{"compound": "the gas-phase oxidative addition Ru(CO)3 + CH3OH → RuH(CH3O)(CO)3", "method": "ωB97X-D3(BJ)", "q_Hirshfeld(Ru) in the first reactant [e]": 0.20, "length of the reacting O–H bond in the second reactant [angstrom]": 0.96, "MBO(O–H) for the reacting bond in the second reactant": 0.98, "Hirshfeld charge at the O center of the second reactant [e]": -0.26}
{"compound": "gas-phase oxidative-addition pathway from Ru(C6H6) + CH3OH to RuH(C6H6)(CH3O)", "method": "ωB97X-V", "q_Hirshfeld(Ru) in the first reactant [e]": 0.20}
{"compound": "the gas-phase oxidative addition Ru(CO)3 + Si2H6 → Ru(SiH3)2(CO)3", "method": "ωB97X-D3(BJ)", "q_Hirshfeld(Ru) in the first reactant [e]": 0.20, "length of the Si-Si bond of the second reactant that undergoes reaction [angstrom]": 2.33, "order of the reacting silicon-silicon bond in the second reactant from Mayer analysis": 0.95, "Si Hirshfeld charge (reaction site, second reactant) [e]": 0.2}